According to PET-OMat-S (machine-learned potential), ordered RbCl0.2I0.8 [Immm] has an energy of formation of -1.70 eV per atom. According to GGA-PBEsol, Zr5VRu4 [P4/mmm] (remark: not the ground state; doubtful) has an energy of formation of -0.47 eV per atom. At the GGA-PBEsol level, CoCu [R3m] shows an energy of formation of 0.10 eV per atom. At the HSE level, BaInAlTe4 [P4/nbm] shows an energy of formation of -1.02 eV per atom. At the HSE level, KInTe2 [I4/mcm] shows an energy of formation of -0.84 eV per atom. According to r²SCAN, CrWCo10 [Cm] (remark: doubtful) has an energy of formation of 0.14 eV per atom. According to GGA-PBEsol, NbW3CoNi3Ge4 [Pm] has an energy of formation of -0.21 eV per atom. According to N12, MoW2Ge3Si3 [Amm2] (remark: doubtful: it includes the strain energy of another functional's geometry) has an energy of formation of -0.43 eV per atom. According to GGA-PBEsol, HfZrSn [P4/nmm] has an energy of formation of -0.47 eV per atom. According to r2SCAN+rVV10, Ba5AuAg4 [P4/mmm] has an energy of formation of -0.32 eV per atom. According to r2SCAN+rVV10, CoNiCu3Al5 [P4mm] has an energy of formation of -0.39 eV per atom. At the BLYP level, D019 WIr3 shows an energy of formation of -0.34 eV per atom. At the GGA-PBEsol level, Pb4SnSe5 [Immm] shows an energy of formation of -0.52 eV per atom. According to r²SCAN, Mg4Ag4Bi3Sb [I4mm] has an energy of formation of -0.15 eV per atom. According to PET-MAD-S 1.6 (machine-learned potential), Ti5Zn2Al [I4/mmm] has an energy of formation of -0.27 eV per atom. According to LDA, HfTaSSe3 [Pm] (remark: doubtful: it includes the strain energy of another functional's geometry) has an energy of formation of -1.14 eV per atom.